First-principles data

Compound; Symmetry; System; Theory; Density of states N(E) averaged over approximately EF ± 0.4 eV [states/eV per atom]
orthorhombic ZnRu2YLa; Imm2; neutral yttrium antisite on the zinc site, 30-site supercell; DFT (r2SCAN); 0.697
AuAg7; Fm-3m; Pt substituting for Ag (next to 12 Ag), 1 in 28; DFT (r2SCAN); 0.250
tetragonal Ti3NbHfC5; I4mm; yttrium-on-hafnium substitution, sublattice concentration 1/5; DFT (PBEsol); 0.223
trigonal NbHf2Se2Te4; P3m1; neutral tellurium monovacancy (site 4 of 4), 36-site supercell; mBEEF; 0.427